Calculated properties

| Formula | Symmetry | System | Theory | Remark | Result |
|---|---|---|---|---|---|
| HI(ads) on NiSi2(111) with Si termination | - | - | optB88-vdW//rev-vdW-DF2 | the same calculation in rev-vdW-DF2 missed its lab check on binding energies; some starts fell apart, so it may be short-lived | ΔG_ads (harmonic approximation, 200 °C, 10 Pa) 0.72 eV; ΔG_ads (harmonic approximation, 300 °C, 10 Pa) 0.93 eV; ΔG_ads (harmonic approximation, 400 °C, 10 Pa) 1.13 eV |
| asymmetric (-1 -1 0)/(-1 0 1) GB with 95° misorientation in FeB-type TiSi | - | - | r2SCAN + Landauer transport | this method missed its lab check on pure metals' clean boundaries; may depend on the cell's size; may not be converged | area-specific resistance 5.84 fΩ m²; average electron reflection coefficient, incident from the (-1 -1 0) grain 59.2 %; average electron reflection coefficient, incident from the (-1 0 1) grain 57.8 %; Landauer–Büttiker conductance per unit area 0.1002 ×10¹⁵ S/m² |
| reaction Ni(EtCp)* + H* → Ni* + EtCpH* on Ni-terminated δ-Ni2Si(100) (axes b < a < c) | - | EtCpH: 1-ethylcyclopentadiene | rev-vdW-DF2 | this method missed its lab check; the saddle is only one stage's, and another may be higher; DFT didn't follow the whole path | transition-state energy relative to the separately adsorbed reactants 0.74 eV |
| an SnS-type monolayer of GeSe | - | at -1% biaxial strain, relaxed from a polar start | HSE06 on r2SCAN+rVV10 geometries | not checked against measurements | valence band maximum relative to the vacuum above (at 0.78 of the way from Γ to X) -4.949 eV; vacuum-aligned CBM at fractional position 0.77 along Γ→Y (top-side vacuum reference) -3.257 eV |
| C/Mo5Si3(110) adlayer system with atomic C on the Si termination | - | slab area 1.01 × 10⁻¹⁴ cm² per cell | RPBE//rev-vdW-DF2 | not checked against measurements | average formation energy per adsorbate at a coverage of 1.0 nm⁻², relative to gas-phase CH4 and H2 2.44 eV |
| the gas-phase reaction PH2(NiPr2) → PH + HNiPr2 | - | - | r2SCAN-D4//PBE0-D3(BJ) | not checked against measurements; the products need a change of spin | single-step enthalpy barrier at 298 K 198.5 kJ/mol |
| pristine Co(0001) | - | ordered monolayer of the sulfonic acid C4H10O3S (R-SO3H → RSO3* + ½ H2, R = butyl), areal density 3.17 nm⁻², 1-molecule supercell | optB88-vdW on rev-vdW-DF2 geometries | this kind of calculation missed its lab check; such changes were mostly too negative; noisy by about 0.05 eV | ΔΦ -2.06 eV |
| Pd2Al3 | P-3m1, no. 164 | randomly distributed Pd_Al substitutional defects, mean over directions with stationary atoms, defect-to-lattice-site ratio 6.0:100, or 10% of the aluminum positions | LDA + Kubo-Greenwood on PBEsol geometries | not checked against measurements | residual (zero-temperature) resistivity 42.5 uOhm cm; residual electrical resistivity normalized by defect concentration 7.1 μΩ cm per % of sites |
| gaseous BH2(CO) | - | name: carbonyldihydridoboron | ωB97M-V without VV10//ωB97X-D3(BJ) | not checked against measurements | static electronic polarizability (αxx + αyy + αzz)/3 4.93 Å3 |
| perovskite CaTiO3 supercell of 8 formula units with 1 Ca replaced by Ti and another 1 Ca removed | - | lowest arrangement found, stress-free, space group Pmm2, pseudocubic axes a ≤ b ≤ c | DFT-PBEsol | the same calculation in r2SCAN+rVV10 missed its lab check; the cell is polar, so this may be a frozen ferroelectric's response | soft-mode frequency along the a axis 35 cm^-1; ω_soft (E ∥ b) 76 cm^-1; ω_soft (E ∥ c) 183 cm^-1; soft-mode share of the a-axis lattice permittivity 0.71; soft-mode dielectric strength normalised to the sum over all polar phonons (E ∥ b) 0.35; fraction of the c-axis ionic permittivity due to the soft mode 0.13 |
| amorphous In-Ga-Zn oxide (In:Ga:Zn = 1:3:2) | - | - | HISS | a learned potential made the glass; larger cells give narrower gaps | calculated gap with band-tail states included 3.77 eV |
| low-density amorphous structure of InGaZnO4 at 5.53 grams per cubic centimetre | - | In atom (bonded to 5 O; 3.64 Å from the defect) at an O vacancy holding one H (charge +1; as H on metal; the missing O was bonded to 1 In and 2 Ga; nearest metals Ga at 1.8 Å, Ga at 1.8 Å, In at 2.2 Å, Zn at 3.4 Å and In at 3.4 Å) | LAK on r2SCAN geometries | such values missed their lab check, which had only other elements; a learned potential made the glass; the sign means little, as η is near 1 | indium-115 quadrupolar coupling C_Q -190 MHz |